DFT results

LAK gives AuAg₂In (P3̄m1) (remark: doubtful) a density of states within about 0.2 eV of the Fermi level of 0.335 states/eV per atom and a mean Fermi velocity of 9.057 10⁵ m/s. GFN1-xTB (tight binding) gives anatase TiO₂ (+2% biaxial strain in the (001) plane, other dimensions held) (remark: doubtful) a hole mass (harmonic mean over directions) of 1.229 m_e. Experimentally, unstrained TiO2 (anatase, I41/amd) has a hole mass of 0.8 m_e (298 K). PBEsol predicts that Ti₃CdC (Pm3̄m) has a density of 6.049 g/cm³, a mean distance to the nearest neighbour of 2.269 Å, a lattice constant a of 4.190 Å and a mean distance from the Cd site to its 12 nearest neighbours of 2.963 Å. In the lab, Ti3CdC (Pm-3m) shows a = 4.229 Å (cubic antiperovskite). LDA predicts that MgSnO₂ (R3m) has an energy of formation of -2.02 eV per atom.